Crystal & System & Theory & Remark & Result \\
\hline
bare wurtzite ZnO(10-10) & reaction WF6 → WF5* + F* (dissociative adsorption), 1.34 nm² cell & rev-vdW-DF2//r²SCAN+rVV10 & not checked against measurements & E_ads of the unreacted molecule (negative = bound) -1.55 eV; reaction energy ΔE, separated reactants → product -1.51 eV \\
AlN(0001):H & reaction AlCl3(g) + H* → AlCl2* + HCl(g) (exchange with a surface group; the molecule's Cl atom bonds to the surface group's H atom, and the rest of the molecule stays on the surface) at a surface Al atom, H on three top atoms in four, 1.00 nm² cell & ωB97M-V//r²SCAN+rVV10 & not checked against measurements & E_ads of the unreacted molecule (negative = bound) -3.14 eV; overall reaction energy, from separated reactants to separated products -0.40 eV; reaction energy from separated reactants to adsorbed products, before desorption -0.65 eV; ΔE_des of the gaseous product 0.25 eV \\
Ge(100)-(2×1):Cl with one Cl per dimer atom & etch step (*Ge)2(*GeCl)GeCl + MeOH(g) → (*Ge)2(*GeCl)Ge(OCH3) + HCl(g) (MeOH replacing Cl), 1.28 nm² cell & HSE06-D3(BJ)//r²SCAN+rVV10 with a CCSD(T) cluster correction & not checked against measurements & adsorption energy ΔE_ads of the unreacted species (more negative = more strongly bound) -0.30 eV; energy of the separated products relative to the separated reactants 0.41 eV; reaction energy from separated reactants to adsorbed products 0.18 eV; E_des of the gaseous product 0.23 eV \\
Si(100)-(2×1):NH2,H (1 NH2 + 1 H per dimer, all NH2 on one side of the row) & reaction N-H* + ZrCl4 → N-ZrCl3* + HCl (first ligand exchange), 1.18 nm² cell & HSE06-D3(BJ)//r²SCAN+rVV10 with a ωB97M-V cluster correction & not checked against measurements & binding energy of the reactant to the surface (negative if bound) -2.08 eV; energy of the separated products relative to the separated reactants -0.22 eV; reaction energy from isolated reactants to adsorbed products (before desorption) -0.77 eV; energy required to desorb the gaseous product 0.54 eV \\
amorphous InGaZnO4 surface with an OH density of 6.9 nm⁻² & reaction O-H* + Hf(NMe2)4 → O-Hf(NMe2)3* + HNMe2 (first ligand exchange), 1.16 nm² cell & rev-vdW-DF2//r²SCAN+rVV10 & not checked against measurements; a more strongly bound state lies off this path; one patch of a glass that a learned potential made & E_ads of the unreacted molecule (negative = bound) -1.51 eV \\
α-cristobalite SiO2(101) surface with 4.9 NH2/nm² & reaction N-H* + SiH3(NiPr2) → N-SiH3* + HNiPr2 (first ligand exchange), 1.63 nm² cell & r²SCAN+rVV10 & not checked against measurements; the surface is metastable, as it has a lower form & binding energy of the reactant to the surface (negative if bound) -0.66 eV; energy of the separated products relative to the separated reactants -0.37 eV; reaction energy from isolated reactants to adsorbed products (before desorption) -0.59 eV; energy required to desorb the gaseous product 0.22 eV \\
otherwise H-terminated Si0.5Ge0.5(001)-(2×1), coherently strained to Si (−2.0% strain) & reaction Si2H6(g) → SiH3* + SiH3* (dissociative adsorption) at the two atoms of one dimer (bare Si and bare Si), 2.36 nm² cell & rev-vdW-DF2//r²SCAN+rVV10 & not checked against measurements; one random arrangement of the alloy & E_ads of the unreacted molecule (negative = bound) -0.40 eV; reaction energy ΔE, separated reactants → product -2.40 eV \\
bare tetragonal SrTiO3(001), SrO-ended & etch step CF4(g) → CF3 (on 1 O and 1 Sr) + F (on 4 Sr and 1 Ti) (CF4 breaking its C-F bond), 1.21 nm² cell & RPBE//r²SCAN+rVV10 & not checked against measurements & adsorption energy E_ads prior to reaction, with negative values for exothermic adsorption 0.09 eV; ΔE_rxn (separated reactants → product) -2.93 eV \\
hydroxylated TiO2(001) (anatase), 4.7 terminal OH nm⁻² & etch step HCl(g) → Cl (on 1 Ti) + H (on 1 O) (HCl splitting its H-Cl bond, starting over Ti and O), 1.28 nm² cell & RPBE//r²SCAN+rVV10 & not checked against measurements & adsorption energy E_ads prior to reaction, with negative values for exothermic adsorption 0.07 eV; ΔE_rxn (separated reactants → product) 0.24 eV \\
β-Si3N4(0001) terminated with 6.0 NH2/nm² and 6.0 NH/nm² & etch step (*N)2(*NH)SiF + FNO(g) → (*N)2SiF2 + *NH(NO) (FNO breaking the Si-N back bond (to *NH)), 1.50 nm² cell & r²SCAN+rVV10 & not checked against measurements & adsorption energy E_ads prior to reaction, with negative values for exothermic adsorption -0.37 eV; ΔE_rxn (separated reactants → product) 0.68 eV \\
otherwise H-covered 4H-SiC(000-1) & reaction H2(g) + Cl* → H* + HCl(g) (exchange with a surface group; the two bonds swap partners) at a surface C atom, a neighbouring C bears H, 0.98 nm² cell & rev-vdW-DF2//r²SCAN+rVV10 & not checked against measurements & E_ads of the unreacted molecule (negative = bound) -0.06 eV; overall reaction energy, from separated reactants to separated products -0.57 eV; reaction energy from separated reactants to adsorbed products, before desorption -0.71 eV; ΔE_des of the gaseous product 0.14 eV \\
hydroxylated α-Al2O3(0001), with 5.1 terminal OH and 5.1 bridging OH per nm² & reaction O-H* + HfCl4 → O-HfCl3* + HCl (first ligand exchange), 1.37 nm² cell & RPBE//r²SCAN+rVV10 & not checked against measurements; includes a rearrangement of the surface; other bonds change too & binding energy of the reactant to the surface (negative if bound) -0.25 eV \\